Simulation summary

cubic (zinc blende) Al0.67Sc0.33N with 8.33% cation substitution by Hf and 8.33% anion substitution by C, stress-free, one quasi-random Al28Sc16Hf4C4N44 cell | HSE06 on r²SCAN+rVV10 geometries (remark: not checked against measurements) | relative energy with respect to the wurtzite phase 152.1 meV per formula unit
(Li, Al)-codoped ZnO in the rocksalt structure (4.17% and 4.17% of cation sites, respectively), stress-free, one quasi-random Zn44Li2Al2O48 cell | r2SCAN meta-GGA (remark: the same calculation in r2SCAN+rVV10 missed its lab check) | relative energy with respect to the wurtzite phase 182.8 meV per formula unit
(Sr, Sn) co-doped layered hexagonal AlN with 12.5% Sr and 12.5% Sn on the cation sites, layers held flat, stress-free, one quasi-random Al36Sr6Sn6N48 cell | DFT-LDA (remark: not checked against measurements) | relative energy with respect to the wurtzite phase 234.2 meV per formula unit
layered hexagonal Al0.67Sc0.33N (layers constrained to be planar) co-doped with 8.33% Si on the cation sublattice and 8.33% C on the anion sublattice, stress-free, one quasi-random Al28Sc16Si4C4N44 cell | r2SCAN meta-GGA (remark: not checked against measurements) | relative energy with respect to the wurtzite phase 150.7 meV per formula unit
halite-structured ZnO with a cation-site Na occupancy of 4.17% and compensating oxygen vacancies making up 2.08% of the O sublattice, stress-free, one quasi-random Zn46Na2O47 cell | r2SCAN meta-GGA (remark: the same calculation in r2SCAN+rVV10 missed its lab check) | relative energy with respect to the wurtzite phase 161.0 meV per formula unit
rock salt GaN with Fe on 4.17% of the cation sites, stress-free, one quasi-random Ga46Fe2N48 cell | HSE06 on r²SCAN+rVV10 geometries (remark: the same calculation in r2SCAN+rVV10 missed its lab check) | relative energy with respect to the wurtzite phase 921.7 meV per formula unit
(Li, Sc)-codoped ZnO in the rocksalt structure (4.17% and 4.17% of cation sites, respectively), stress-free, one quasi-random Zn44Li2Sc2O48 cell | HSE06 on r²SCAN+rVV10 geometries (remark: the same calculation in r2SCAN+rVV10 missed its lab check) | relative energy with respect to the wurtzite phase 209.9 meV per formula unit
ZB AlN containing 8.33% gallium and 8.33% lanthanum (cation basis), stress-free, one quasi-random Al40Ga4La4N48 cell | GGA-PBEsol (remark: not checked against measurements) | relative energy with respect to the wurtzite phase 42.9 meV per formula unit